Computed values

Crystal & Space group & System & Method & Remark & Result \\
\hline
H⁺ + Pt + 2e⁻ channel in the electron ionization of gas-phase PtH & - & - & B2GP-PLYP-D3(BJ)//ωB97X-D3(BJ) & not checked against measurements; a ground state's spin is unsure & thermodynamic energy threshold E_thr at 0 K 16.95 eV \\
IrSi(011) surface step from NH2* + O* to NH* + OH* (terminating layer Si, crystal axes b < a < c) & - & - & rev-vdW-DF2 & this method missed its lab check; a lower minimum lies just before the saddle & E_act vs. separately adsorbed reactants 0.06 eV \\
bare AlN(11-20) surface & - & reaction Be (adatom) + Al (top layer) → Be (top layer) + Al (adatom) (an adatom's exchange into the top layer), 1.07 nm² cell & r2SCAN+rVV10 & - & zero-point correction to the activation barrier -0.03 eV; zero-point vibrational energy (ZPVE) correction to the reaction energy 0.01 eV \\
Ir & Fm-3m & free-standing 1.23 nm diameter [100] nanowire, 32 atoms per repeat, 300 K, current along the wire & PBEsol on rescaled r2SCAN geometries & not checked against measurements & conductance in the ballistic limit 16.3 G₀; ballistic conductance per unit area 1.08 ×10¹⁵ S/m²; ratio of ballistic conductance per cross-sectional area to that of the bulk 0.523; σ/σ_bulk (same constant τ) 0.226 \\
amorphous AlF3 & - & reaction Al* + 3 F* + HCl(g) → Al vacancy + AlF2Cl(g) + HF(g) at a top Al atom (originally bonded to 5 F), 1.39 nm² cell & rev-vdW-DF2//r2SCAN+rVV10 & r2SCAN+rVV10 missed its lab check on which materials etch; one site of one small amorphous model & overall reaction energy per removed atom 3.92 eV \\
the gas-phase reaction GeH3I → GeH2 + HI & - & - & CCSD(T)//PBE0-D3(BJ) & not checked against measurements; the saddle lies below the separated products & one-step activation enthalpy at 298 K 204.6 kJ mol⁻¹ \\
amorphous InGaZnO4 generated with a cooling rate of 270 K/ps & - & Zn atom (bonded to 5 O; 2.53 Å from the defect) at an O vacancy holding two H (charge +2; as one H on metal and a hydroxyl; the missing O was bonded to 2 In and 1 Ga; nearest metals Ga at 1.8 Å, In at 2.4 Å, Zn at 2.9 Å, In at 3.0 Å and In at 3.7 Å) & HSE06 on r2SCAN geometries & such values missed their lab check; a learned potential made the glass & ⁶⁷Zn quadrupolar coupling constant C_Q 12.5 MHz \\
amorphous gallium zinc oxide with an atomic Ga:Zn ratio of 1:1 & - & O atom (bonded to 2 Ga and 2 Zn; 3.57 Å from the defect) at interstitial H (charge +1; as a hydroxyl; nearest metals Zn at 2.4 Å, Zn at 2.4 Å, Zn at 2.5 Å, Ga at 2.6 Å and Ga at 2.7 Å) & r2SCAN & such values missed their lab check; a learned potential made the glass; includes a lasting rearrangement of the glass & ¹⁷O quadrupolar coupling constant C_Q 3.58 MHz; EFG asymmetry parameter η 0.39 \\
Cl/Si(100)-(2×1) (two Cl per dimer, one on each atom) & - & recoil ejection of Cl from the surface, kick 25° from the outward normal at a random open azimuth to the Cl atom, which has 1 Cl-Si bond to the surface and is outermost, 1.18 nm² cell at 0 K & r2SCAN & this method missed its lab check on differences between elements' cohesive energies & frozen-geometry removal energy E_rem of neutral Cl 4.06 eV \\
zinc-blende BN & - & iron interstitial, with the pure elements as reservoirs & HSE06 & a lower state may be missing; a hybrid suits this metal reservoir poorly; not checked against measurements & midgap formation energy 12.80 eV; ground-state defect charge for E_F − E_V = E_g/2 1 e; formation energy in the +2 charge state with the Fermi level at the valence band maximum 7.57 eV; formation energy in the +1 charge state with the Fermi level at the valence band maximum 9.91 eV; formation energy in the 0 charge state with the Fermi level at the valence band maximum 13.53 eV; formation energy in the -1 charge state with the Fermi level at the valence band maximum 18.25 eV \\
amorphous In-Ga-Zn-O (In:Ga:Zn = 2:2:1) & - & O atom (of a hydroxyl; neighbours Ga at 1.86 Å (which has 4 O), In at 2.31 Å (6 O), Zn at 2.39 Å (5 O); H at 0.973 Å; 0.97 Å from the defect) at interstitial H (charge +1; as a hydroxyl; nearest metals Ga at 2.4 Å, In at 2.5 Å, Zn at 2.8 Å, Ga at 2.9 Å and In at 3.4 Å) & LAK ΔSCF on r2SCAN geometries & a learned potential made the glass; without the cell's charged background, about 0.2 eV higher per unit of positive charge & E_B(O 1s) − ⟨E_B(O 1s, defect-free film)⟩ 1.98 eV \\
reconstructed clean β-Ga2O3(010) surface after replacement of 0.7 O atoms per nm² with 2 Br each & - & 1.37 nm² cell & r2SCAN+rVV10 & a rebuilt layer, which a real surface needn't reach & valence band maximum of the slab's upper half relative to vacuum -6.75 eV; LUMO level of the upper half of the slab relative to vacuum -4.58 eV \\
the gas-phase dissociation CH2Cl2⁻ (in loosely held pieces) → CH2Cl⁻ + Cl & - & - & ωB97M-V//ωB97X-D3(BJ) & not checked against measurements & dissociation energy D_0 3.29 eV \\
cluster of 5 Mo atoms on the clean (100) surface of distorted cubic TaN & - & lowest form found, unreacted with the surface & PBEsol & the same calculation in r2SCAN+rVV10 missed its lab check; rests on an intact structure that is metastable against reacting with the surface; a soft, vacancy-free slab, unlike the real crystal & energy gain per atom on clustering of isolated adatoms (positive if clustering is favourable) 1.57 eV; single-atom removal energy, referenced to an isolated adatom on the surface 1.71 eV; ΔE per atom relative to bulk metal 1.65 eV; per-atom atomisation energy of the adsorbed cluster into gas-phase atoms, leaving the clean slab 5.46 eV; dissociation energy into adsorbed 3-atom and 2-atom clusters 2.57 eV \\
clean AlN(10-10) slab & - & Cl atom (bonded to Al of the surface) of reacted SiH2Cl2 (split into ClH2Si (on Al and N) and Cl (on Al)), coverage 1.08 per nm² & HSE06 ΔSCF on r2SCAN+rVV10 geometries & its lab check passed, but had no case like this; other products may be lower & binding energy E_b of the chlorine 2p3/2 level with respect to the vacuum level of the surface without adsorbates (calibrated to one measured line) 204.13 eV \\
fluorosilicate glass (SiOF) with 7% F (modelled as Si36F8O68) & - & one HF molecule & transition-state theory on PBE0-D3(BJ) on r2SCAN+rVV10 geometries & not checked against measurements; the glass is a bond-switching model; uncertain by an order of magnitude or more; a real film may be far more permeable; in some cells the gas only turns or shifts at the saddle & log₁₀[P/(mol m⁻¹ s⁻¹ Pa⁻¹)] for the dilute gas at 200 °C, 5-cell median -15.5; log₁₀[P/(mol m⁻¹ s⁻¹ Pa⁻¹)] for the dilute gas at 400 °C, 5-cell median -15.3; log₁₀[P/(mol m⁻¹ s⁻¹ Pa⁻¹)] for the dilute gas at 900 °C, 5-cell median -14.9 \\
Ti3SiC2 & P63/mmc & cobalt diffusing by the vacancy mechanism, on Si's site, paired with a vacancy of Si & r2SCAN & not checked against measurements; a lower path may be missing; activation energies built on it missed their lab check & migration energy in the (001) plane 0.78 eV; highest transition-state energy among the impurity hops, referenced to the ground-state impurity–vacancy complex 0.73 eV \\
O-substituted wurtzite Al0.75Sc0.25N (anion-site fraction 6.25%) with compensating cation vacancies (cation-site fraction 2.08%) & - & (0001) film at +1% biaxial strain, one quasi-random Al35Sc12N45O3 cell, single domain & r2SCAN+rVV10 & - & frozen-ion piezoelectric constant e33 -0.42 C/m2; internal-strain part of the piezoelectric stress constant e33 2.72 C/m2; C33 at fixed internal atomic coordinates 373 GPa \\
rutile TiO2 with 2 Al for Ti and 1 O vacancy in 8 formula units & - & lowest arrangement found, (100) film clamped to the lattice of RuO2, space group P1, the ideal rutile cell's axes & r2SCAN+rVV10 & not checked against measurements; functionals give different space groups; undoped rutile TiO2 comes out much too soft; includes local shifts around the defects & mean Ti polar displacement along the a axis 0.036 Å; b component of the average Ti polar displacement 0.037 Å; average Ti polar off-centering along c 0.105 Å \\
SnF4(001) & - & reaction Sn* + 4 F* + 3 SiCl4(g) → Sn vacancy + SnFCl3(g) + 3 SiFCl3(g) at a top Sn atom (originally bonded to 6 F), 1.65 nm² cell & rev-vdW-DF2//r2SCAN+rVV10 & r2SCAN+rVV10 missed its lab check on which materials etch & overall reaction energy per removed atom 0.69 eV \\
TiN (100), bare & - & reaction [C4H9S]* + Mo(cht)(CO)3 → [C4H9S]Mo(cht)(CO)2* + CO (Mo(cht)(CO)3 = tricarbonyl(cycloheptatriene)molybdenum) at a full inhibitor layer of butanethiol (bound by BuSH → C4H9S* + ½ H2; 5.6 per nm²), 1.78 nm² cell, gas at 10 Pa & transition-state theory on rev-vdW-DF2//r2SCAN+rVV10 & not checked against measurements; from a constrained structure, not a true saddle; the reference layer relaxed to a lower form; with estimated vibrations & log10 of the reaction probability at 250 °C -58.1 \\
aqueous species ZnF3(H2O)2⁻ & - & trigonal bipyramidal, singlet & B3LYP-D4/C-PCM with 12 explicit outer waters & - & mean bond length ⟨Zn–F⟩ 1.983 Å; average Zn–OH₂ bond length 2.131 Å; number of solute–outer water hydrogen bonds with the solute as donor 4; count of accepted hydrogen bonds from outer-sphere water 8 \\
amorphous In-Ga oxide (In:Ga = 1:1) & - & O vacancy (charge +1) & LAK on r2SCAN geometries & not checked against measurements; a learned potential made the glass; such forms are almost never the stable ones; some sites may ionize in a larger cell; some sites aren't minima in HSE06 & σ of the entire EPR pattern (In, Ga and H hfs), avg. of 26 sites 225.2 mT; smallest overall electron spin resonance rms line width due to In, Ga and H hyperfine structure among 26 sites 48.1 mT; standard deviation σ of the entire electron paramagnetic resonance spectrum due to indium, gallium and hydrogen hyperfine splittings, largest of 26 sites 806.5 mT; site-to-site scatter (1σ, 26 sites) in the standard deviation of the entire EPR pattern arising from In, Ga and H hyperfine interactions 202.8 mT \\
the aqueous cleavage of the Si-Ge bond of Si(GeH3)(OH)2-GeH3 (a cluster model of SiGe) by HF with H3O⁺ & - & 3 further explicit waters, etchant at 1 mol/L, its parts already together, associative path & ωB97M-V/SMD//B3LYP-D4 & this method missed its lab check; ωB97M-V's barriers for Ge and SiGe are far above those from measured etch rates & Gibbs free energy barrier at 25 °C (largest rise from the reactants or any preceding minimum) 69.8 kJ mol⁻¹; per-bond log10 TST rate (rate in s⁻¹) for 1 M preassociated etchant at T = 25 °C 0.6 \\